{"compound": "bare anatase TiO2(101)", "system": "ordered monolayer of the sulfonic acid C4H10O3S (R-SO3H → RSO3* + H*, R = butyl, H* on a surface anion), 3.45 molecules per nm², 2 per cell", "method": "rev-vdW-DF2", "number of gauche defects in the chains [per cell]": 0, "mean number of adsorbate–substrate bonds [per molecule]": 1.5, "bond length ⟨r(O_mol–Ti_surf)⟩ [angstrom]": 2.06}
{"compound": "pristine Co(0001)", "system": "ordered monolayer of the phosphonic acid C8H19O3P (R-PO(OH)2 → RPO3H* + ½ H2, R = octyl), areal density 3.17 nm⁻², 1-molecule supercell", "method": "rev-vdW-DF2", "number of gauche defects in the chains [per cell]": 0, "mean number of adsorbate–substrate bonds [per molecule]": 2, "bond length ⟨r(O_mol–Co_surf)⟩ [angstrom]": 2.00}
{"compound": "bare monoclinic HfO2(-111)", "system": "ordered monolayer of the phosphonic acid C11H25O3P (R-PO(OH)2 → RPO3H* + H*, R = undecyl, H* on a surface anion), 2.29 molecules per nm², 1 per cell", "method": "rev-vdW-DF2", "remark": "protons moved, so the layer isn't quite the equation's product", "number of gauche defects in the chains [per cell]": 0, "mean number of adsorbate–substrate bonds [per molecule]": 3, "bond length ⟨r(O_mol–Hf_surf)⟩ [angstrom]": 2.16}
{"compound": "pristine Ru(0001)", "system": "ordered monolayer of the alcohol C12H26O (R-OH → RO* + ½ H2, R = dodecyl), areal density 3.97 nm⁻², 1-molecule supercell", "method": "rev-vdW-DF2", "number of gauche defects in the chains [per cell]": 0, "mean number of adsorbate–substrate bonds [per molecule]": 3, "bond length ⟨r(O_mol–Ru_surf)⟩ [angstrom]": 2.17}
{"compound": "β-Si3N4(0001) with 6.0 OH and 6.0 NH per nm²", "system": "ordered monolayer of the aminosilane C8H21NSi (O-H* + R-SiMe2(NMe2) → O-SiMe2R* + HNMe2, R = butyl), 2 molecules per nm², 1 per cell", "method": "rev-vdW-DF2", "number of gauche defects in the chains [per cell]": 0, "mean number of adsorbate–substrate bonds [per molecule]": 1, "Si(molecule)–O(surface) bond length [angstrom]": 1.68}
{"compound": "ZrO2(-111) (monoclinic, clean surface)", "system": "ordered monolayer of the phosphonic acid C8H19O3P (R-PO(OH)2 → RPO3H* + H*, R = octyl, H* on a surface anion), areal density 2.25 nm⁻², 1-molecule supercell", "method": "rev-vdW-DF2", "remark": "protons moved, so the layer isn't quite the equation's product", "number of gauche defects in the chains [per cell]": 0, "mean number of adsorbate–substrate bonds [per molecule]": 3, "bond length ⟨r(O_mol–Zr_surf)⟩ [angstrom]": 2.19}
{"compound": "pristine Cu(111)", "system": "ordered monolayer of the sulfonic acid C10H5F17O3S (R-SO3H → RSO3* + ½ H2, R = 1H,1H,2H,2H-perfluorodecyl), areal density 3.04 nm⁻², 1-molecule supercell", "method": "rev-vdW-DF2", "number of gauche defects in the chains [per cell]": 0, "mean number of adsorbate–substrate bonds [per molecule]": 3, "bond length ⟨r(O_mol–Cu_surf)⟩ [angstrom]": 2.18}
{"compound": "unfunctionalized TiN(100)", "system": "ordered monolayer of the amine C8H19N (R-NH2 → RNH2*, R = octyl), areal density 3.2 nm⁻², 2-molecule supercell", "method": "rev-vdW-DF2", "number of gauche defects in the chains [per cell]": 0, "mean number of adsorbate–substrate bonds [per molecule]": 1, "bond length ⟨r(N_mol–Ti_surf)⟩ [angstrom]": 2.31}
{"compound": "alpha-phase Al2O3 with a clean exposed (0001) plane", "system": "ordered monolayer of the carboxylic acid C5H10O2 (R-COOH → RCOO* + H*, R = butyl, H* on a surface anion), areal density 3.41 nm⁻², 2-molecule supercell", "method": "rev-vdW-DF2", "remark": "a surface atom has sunk, which raises the work function, and another form may be as low", "number of gauche defects in the chains [per cell]": 0, "mean number of adsorbate–substrate bonds [per molecule]": 1, "bond length ⟨r(O_mol–Al_surf)⟩ [angstrom]": 1.79}
{"compound": "pristine Ta(110)", "system": "ordered monolayer of the carboxylic acid C19H38O2 (R-COOH → RCOO* + ½ H2, R = octadecyl), areal density 5.21 nm⁻², 2-molecule supercell", "method": "rev-vdW-DF2", "remark": "a carboxylate has bent over, and binds through its carbon too", "number of gauche defects in the chains [per cell]": 0, "mean number of adsorbate–substrate bonds [per molecule]": 7.5, "bond length ⟨r(O_mol–Ta_surf)⟩ [angstrom]": 2.23, "bond length ⟨r(C_mol–Ta_surf)⟩ [angstrom]": 2.42}
{"compound": "pristine W(110)", "system": "ordered monolayer of the phosphonic acid C4H11O3P (R-PO(OH)2 → RPO3* + H2, R = butyl), areal density 4.04 nm⁻², 2-molecule supercell", "method": "rev-vdW-DF2", "number of gauche defects in the chains [per cell]": 0, "mean number of adsorbate–substrate bonds [per molecule]": 3, "bond length ⟨r(O_mol–W_surf)⟩ [angstrom]": 2.06}
{"compound": "pristine Mo(110)", "system": "ordered monolayer of the thiol C10H5F17S (R-SH → RS* + ½ H2, R = 1H,1H,2H,2H-perfluorodecyl), areal density 2.38 nm⁻², 1-molecule supercell", "method": "rev-vdW-DF2", "number of gauche defects in the chains [per cell]": 0, "mean number of adsorbate–substrate bonds [per molecule]": 3, "bond length ⟨r(S_mol–Mo_surf)⟩ [angstrom]": 2.46}
{"compound": "bare Cu2O(111)", "system": "ordered monolayer of the carboxylic acid C7H5F9O2 (R-COOH → RCOO* + H*, R = 1H,1H,2H,2H-perfluorohexyl, H* on a surface anion), 3.23 molecules per nm², 1 per cell", "method": "rev-vdW-DF2", "remark": "a non-stoichiometric surface may be more stable; protons moved, so the layer isn't quite the equation's product; includes a rearrangement of the surface", "number of gauche defects in the chains [per cell]": 0, "mean number of adsorbate–substrate bonds [per molecule]": 1, "O(molecule)–Cu(surface) bond length [angstrom]": 1.87}
{"compound": "pristine Au(111)", "system": "ordered monolayer of the phosphonic acid C4H11O3P (R-PO(OH)2 → RPO3H* + ½ H2, R = butyl), areal density 3.43 nm⁻², 1-molecule supercell", "method": "rev-vdW-DF2", "remark": "without the herringbone reconstruction", "number of gauche defects in the chains [per cell]": 0, "mean number of adsorbate–substrate bonds [per molecule]": 2, "bond length ⟨r(O_mol–Au_surf)⟩ [angstrom]": 2.29}